DFT results

MS2 run on ordered Zr₅Al₀.₅Ga₀.₅Sn₃ [P3̄1m, No. 162] (remark: doubtful: it includes the strain energy of another functional's geometry) finished: mixing energy relative to Zr₅AlSn₃ and Zr₅GaSn₃ in the P63/mcm structure = 0.989 meV atom⁻¹